r2SCAN+rVV10 run on amorphous Si15Ge6Se54Te25 (remark: a learned potential made the glass; its conductivities tend to be high) finished: Cahill-Pohl minimum thermal conductivity at 300 K = 0.23 W/(m K), Cahill-Pohl minimum thermal conductivity at high temperature = 0.24 W/(m K), longitudinal speed of sound = 2.08 km/s, transverse speed of sound = 1.12 km/s
r2SCAN+rVV10 run on amorphous C94H6 at 3.468 g/cm³ (remark: a learned potential made the glass; the glass is under strong stress) finished: Cahill-Pohl minimum thermal conductivity at 300 K = 1.8 W/(m K), Cahill-Pohl minimum thermal conductivity at high temperature = 7.1 W/(m K), longitudinal speed of sound = 17.3 km/s, transverse speed of sound = 11.0 km/s
r2SCAN+rVV10 run on amorphous Ge39Se61 (remark: a learned potential made the glass; its conductivities tend to be high) finished: Cahill-Pohl minimum thermal conductivity at 300 K = 0.30 W/(m K), Cahill-Pohl minimum thermal conductivity at high temperature = 0.31 W/(m K), longitudinal speed of sound = 2.48 km/s, transverse speed of sound = 1.35 km/s
r2SCAN+rVV10 run on amorphous C0.59H0.32Si0.09 (mass density 2.151 g cm⁻³) (remark: a learned potential made the glass) finished: Cahill-Pohl minimum thermal conductivity at 300 K = 1.8 W/(m K), Cahill-Pohl minimum thermal conductivity at high temperature = 3.0 W/(m K), longitudinal speed of sound = 9.97 km/s, transverse speed of sound = 5.57 km/s
r2SCAN+rVV10 run on amorphous Zn0.58In0.23Sn0.19O1.305 (remark: a learned potential made the glass) finished: Cahill-Pohl minimum thermal conductivity at 300 K = 0.93 W/(m K), Cahill-Pohl minimum thermal conductivity at high temperature = 1.0 W/(m K), longitudinal speed of sound = 5.07 km/s, transverse speed of sound = 2.50 km/s
r2SCAN+rVV10 run on amorphous Sb59Se41 (remark: a learned potential made the glass; its conductivities tend to be high) finished: Cahill-Pohl minimum thermal conductivity at 300 K = 0.27 W/(m K), Cahill-Pohl minimum thermal conductivity at high temperature = 0.27 W/(m K), longitudinal speed of sound = 2.33 km/s, transverse speed of sound = 1.25 km/s
r2SCAN+rVV10 run on amorphous Ge29Se16Si24Te31 (remark: a learned potential made the glass; its conductivities tend to be high) finished: Cahill-Pohl minimum thermal conductivity at 300 K = 0.38 W/(m K), Cahill-Pohl minimum thermal conductivity at high temperature = 0.39 W/(m K), longitudinal speed of sound = 3.04 km/s, transverse speed of sound = 1.74 km/s
r2SCAN+rVV10 run on amorphous C0.49H0.4B0.11 (mass density 1.410 g cm⁻³) (remark: a learned potential made the glass) finished: Cahill-Pohl minimum thermal conductivity at 300 K = 1.4 W/(m K), Cahill-Pohl minimum thermal conductivity at high temperature = 1.8 W/(m K), longitudinal speed of sound = 6.47 km/s, transverse speed of sound = 3.58 km/s
r2SCAN+rVV10 run on amorphous Hf0.78La0.14Si0.08O1.93 (remark: a learned potential made the glass) finished: Cahill-Pohl minimum thermal conductivity at 300 K = 0.84 W/(m K), Cahill-Pohl minimum thermal conductivity at high temperature = 0.92 W/(m K), longitudinal speed of sound = 4.48 km/s, transverse speed of sound = 2.33 km/s
r2SCAN+rVV10 run on amorphous Si0.47N0.25H0.19C0.09 (mass density 2.020 g cm⁻³) (remark: a learned potential made the glass) finished: Cahill-Pohl minimum thermal conductivity at 300 K = 1.2 W/(m K), Cahill-Pohl minimum thermal conductivity at high temperature = 1.5 W/(m K), longitudinal speed of sound = 7.29 km/s, transverse speed of sound = 4.43 km/s
r2SCAN+rVV10 run on amorphous Al47Hf36W17 oxide (remark: a learned potential made the glass) finished: Cahill-Pohl minimum thermal conductivity at 300 K = 0.95 W/(m K), Cahill-Pohl minimum thermal conductivity at high temperature = 1.1 W/(m K), longitudinal speed of sound = 4.86 km/s, transverse speed of sound = 2.68 km/s
r2SCAN+rVV10 run on amorphous Al0.94Mg0.06OxNy (N/(N+O) = 0.5) (remark: a learned potential made the glass) finished: Cahill-Pohl minimum thermal conductivity at 300 K = 1.5 W/(m K), Cahill-Pohl minimum thermal conductivity at high temperature = 2.1 W/(m K), longitudinal speed of sound = 9.09 km/s, transverse speed of sound = 5.12 km/s
r2SCAN+rVV10 run on amorphous Si45N30C25 at 2.381 g/cm³ (remark: a learned potential made the glass) finished: Cahill-Pohl minimum thermal conductivity at 300 K = 1.4 W/(m K), Cahill-Pohl minimum thermal conductivity at high temperature = 2.0 W/(m K), longitudinal speed of sound = 9.23 km/s, transverse speed of sound = 5.86 km/s
r2SCAN+rVV10 run on amorphous Te0.5S0.3Si0.2 (remark: a learned potential made the glass; its conductivities tend to be high) finished: Cahill-Pohl minimum thermal conductivity at 300 K = 0.25 W/(m K), Cahill-Pohl minimum thermal conductivity at high temperature = 0.26 W/(m K), longitudinal speed of sound = 2.26 km/s, transverse speed of sound = 1.24 km/s
r2SCAN+rVV10 run on amorphous As14Ge25Sb17Se44 (remark: a learned potential made the glass; its conductivities tend to be high) finished: Cahill-Pohl minimum thermal conductivity at 300 K = 0.32 W/(m K), Cahill-Pohl minimum thermal conductivity at high temperature = 0.33 W/(m K), longitudinal speed of sound = 2.60 km/s, transverse speed of sound = 1.44 km/s
r2SCAN+rVV10 run on amorphous Hf0.79Al0.15La0.06O1.895 (remark: a learned potential made the glass) finished: Cahill-Pohl minimum thermal conductivity at 300 K = 0.92 W/(m K), Cahill-Pohl minimum thermal conductivity at high temperature = 1.0 W/(m K), longitudinal speed of sound = 4.78 km/s, transverse speed of sound = 2.49 km/s
r2SCAN+rVV10 run on amorphous As46Ge21Se33 (remark: a learned potential made the glass; its conductivities tend to be high) finished: Cahill-Pohl minimum thermal conductivity at 300 K = 0.33 W/(m K), Cahill-Pohl minimum thermal conductivity at high temperature = 0.34 W/(m K), longitudinal speed of sound = 2.62 km/s, transverse speed of sound = 1.46 km/s
r2SCAN+rVV10 run on amorphous Y86La8Al6 oxide (remark: a learned potential made the glass) finished: Cahill-Pohl minimum thermal conductivity at 300 K = 0.94 W/(m K), Cahill-Pohl minimum thermal conductivity at high temperature = 1.1 W/(m K), longitudinal speed of sound = 5.54 km/s, transverse speed of sound = 2.92 km/s
r2SCAN+rVV10 run on amorphous Al0.54La0.46OxNy (N/(N+O) = 0.05) (remark: a learned potential made the glass) finished: Cahill-Pohl minimum thermal conductivity at 300 K = 0.91 W/(m K), Cahill-Pohl minimum thermal conductivity at high temperature = 1.0 W/(m K), longitudinal speed of sound = 5.35 km/s, transverse speed of sound = 2.75 km/s
r2SCAN+rVV10 run on amorphous As8In20Te72 (remark: a learned potential made the glass; its conductivities tend to be high) finished: Cahill-Pohl minimum thermal conductivity at 300 K = 0.24 W/(m K), Cahill-Pohl minimum thermal conductivity at high temperature = 0.25 W/(m K), longitudinal speed of sound = 2.29 km/s, transverse speed of sound = 1.23 km/s
r2SCAN+rVV10 run on amorphous Ge31Se34Si35 (remark: a learned potential made the glass; its conductivities tend to be high) finished: Cahill-Pohl minimum thermal conductivity at 300 K = 0.55 W/(m K), Cahill-Pohl minimum thermal conductivity at high temperature = 0.58 W/(m K), longitudinal speed of sound = 4.04 km/s, transverse speed of sound = 2.36 km/s
r2SCAN+rVV10 run on amorphous Zr0.71Ti0.14Al0.09Hf0.06O1.955 (remark: a learned potential made the glass) finished: Cahill-Pohl minimum thermal conductivity at 300 K = 1.1 W/(m K), Cahill-Pohl minimum thermal conductivity at high temperature = 1.3 W/(m K), longitudinal speed of sound = 6.02 km/s, transverse speed of sound = 3.15 km/s
r2SCAN+rVV10 run on amorphous Ta78Hf17Si5 oxide (remark: a learned potential made the glass) finished: Cahill-Pohl minimum thermal conductivity at 300 K = 0.81 W/(m K), Cahill-Pohl minimum thermal conductivity at high temperature = 0.88 W/(m K), longitudinal speed of sound = 4.22 km/s, transverse speed of sound = 2.31 km/s
r2SCAN+rVV10 run on amorphous In0.93Zn0.07O1.465 (remark: a learned potential made the glass) finished: Cahill-Pohl minimum thermal conductivity at 300 K = 0.86 W/(m K), Cahill-Pohl minimum thermal conductivity at high temperature = 0.96 W/(m K), longitudinal speed of sound = 4.88 km/s, transverse speed of sound = 2.41 km/s
r2SCAN+rVV10 run on amorphous Ga0.31In0.29Sn0.21Zn0.19O1.51 (remark: a learned potential made the glass) finished: Cahill-Pohl minimum thermal conductivity at 300 K = 0.94 W/(m K), Cahill-Pohl minimum thermal conductivity at high temperature = 1.1 W/(m K), longitudinal speed of sound = 5.01 km/s, transverse speed of sound = 2.58 km/s
r2SCAN+rVV10 run on amorphous B44C56 (mass density 2.501 g cm⁻³) (remark: a learned potential made the glass) finished: Cahill-Pohl minimum thermal conductivity at 300 K = 1.9 W/(m K), Cahill-Pohl minimum thermal conductivity at high temperature = 4.0 W/(m K), longitudinal speed of sound = 12.7 km/s, transverse speed of sound = 7.43 km/s
r2SCAN+rVV10 run on amorphous Al55Ti30Y15 oxide (remark: a learned potential made the glass) finished: Cahill-Pohl minimum thermal conductivity at 300 K = 1.3 W/(m K), Cahill-Pohl minimum thermal conductivity at high temperature = 1.6 W/(m K), longitudinal speed of sound = 6.94 km/s, transverse speed of sound = 3.73 km/s
r2SCAN+rVV10 run on amorphous Ge29S53Sb18 (remark: a learned potential made the glass; its conductivities tend to be high) finished: Cahill-Pohl minimum thermal conductivity at 300 K = 0.39 W/(m K), Cahill-Pohl minimum thermal conductivity at high temperature = 0.40 W/(m K), longitudinal speed of sound = 2.96 km/s, transverse speed of sound = 1.65 km/s
r2SCAN+rVV10 run on amorphous Ge24Se36Te40 (remark: a learned potential made the glass; its conductivities tend to be high) finished: Cahill-Pohl minimum thermal conductivity at 300 K = 0.24 W/(m K), Cahill-Pohl minimum thermal conductivity at high temperature = 0.24 W/(m K), longitudinal speed of sound = 2.13 km/s, transverse speed of sound = 1.17 km/s
r2SCAN+rVV10 run on amorphous Zn0.77W0.14Ga0.09O1.325 (remark: a learned potential made the glass) finished: Cahill-Pohl minimum thermal conductivity at 300 K = 0.84 W/(m K), Cahill-Pohl minimum thermal conductivity at high temperature = 0.92 W/(m K), longitudinal speed of sound = 4.48 km/s, transverse speed of sound = 2.18 km/s
r2SCAN+rVV10 run on amorphous Si0.78Zr0.22O2 (remark: a learned potential made the glass) finished: Cahill-Pohl minimum thermal conductivity at 300 K = 0.97 W/(m K), Cahill-Pohl minimum thermal conductivity at high temperature = 1.1 W/(m K), longitudinal speed of sound = 5.39 km/s, transverse speed of sound = 3.13 km/s
r2SCAN+rVV10 run on amorphous Sn0.6Ga0.21Al0.19O1.8 (remark: a learned potential made the glass) finished: Cahill-Pohl minimum thermal conductivity at 300 K = 1.1 W/(m K), Cahill-Pohl minimum thermal conductivity at high temperature = 1.2 W/(m K), longitudinal speed of sound = 5.66 km/s, transverse speed of sound = 2.95 km/s